DFT results

[DFT (r2SCAN)] BaTi₃N₄ (P4/nmm, No. 129): volumetric mass density = 5.37 g/cc, formation energy with respect to competing phases = 139 meV/atom, atomisation energy per atom = 6.00 eV per atom, N(E_F) = 0.37 per eV per atom
[DFT (r2SCAN)] KBa₄SiS₄ (Pban, No. 50): volumetric mass density = 3.77 g/cc, formation energy with respect to competing phases = 26 meV/atom, atomisation energy per atom = 4.48 eV per atom
[r2SCAN+rVV10] BaCa₂Pb₄S₇ (C2/m, No. 12): volumetric mass density = 5.71 g/cc, formation energy with respect to competing phases = 22 meV/atom, atomisation energy per atom = 4.31 eV per atom
[DFT (r2SCAN)] Ca₈Zn₂Zr₃O₁₆ (C2/m, No. 12): volumetric mass density = 4.10 g/cc, formation energy with respect to competing phases = 159 meV/atom, atomisation energy per atom = 5.87 eV per atom
[r2SCAN+rVV10] VW₆MnZn₈Al₁₆ (P2/m, No. 10): volumetric mass density = 7.78 g/cc, formation energy with respect to competing phases = 21 meV/atom, atomisation energy per atom = 4.28 eV per atom, N(E_F) = 0.13 per eV per atom
[r2SCAN+rVV10] Hf₈HgGa₂C₄Bi₄ (Pmm2, No. 25): volumetric mass density = 11.12 g/cc, formation energy with respect to competing phases = 36 meV/atom, atomisation energy per atom = 6.01 eV per atom, N(E_F) = 0.29 per eV per atom
[DFT (r2SCAN)] K₂Ba₂(O₂)₃ (I2₁3, No. 199): volumetric mass density = 4.42 g/cc, formation energy with respect to competing phases = 53 meV/atom, atomisation energy per atom = 3.95 eV per atom
[DFT (r2SCAN)] Li₇Nb₉O₁₈ (P6₃/mmc, No. 194): volumetric mass density = 5.61 g/cc, formation energy with respect to competing phases = 29 meV/atom, atomisation energy per atom = 6.14 eV per atom, N(E_F) = 0.12 per eV per atom
[DFT (r2SCAN)] Be3BN3 (P63/mmc): volumetric mass density = 2.48 g/cc, formation energy with respect to competing phases = 178 meV/atom, atomisation energy per atom = 5.65 eV per atom
[DFT (r2SCAN)] LiAl₂V₃O₈ (R3̄m, No. 166): volumetric mass density = 4.19 g/cc, formation energy with respect to competing phases = 25 meV/atom, atomisation energy per atom = 6.10 eV per atom
[r2SCAN+rVV10] KHg₂I (Cmcm, No. 63): volumetric mass density = 6.74 g/cc, formation energy with respect to competing phases = 88 meV/atom, atomisation energy per atom = 1.71 eV per atom
[DFT (r2SCAN)] Zr₂NiSi₄Te₂ (I4/mmm, No. 139): volumetric mass density = 5.66 g/cc, formation energy with respect to competing phases = 5 meV/atom, atomisation energy per atom = 5.07 eV per atom, N(E_F) = 0.26 per eV per atom